First-principles data

HSEsol run on HfZr3Sb2P2 (P3m1), (11-20) surface, 9.5 Å film (remark: doubtful: it includes the strain energy of another functional's geometry) finished: surface energy = 1.82 J/m^2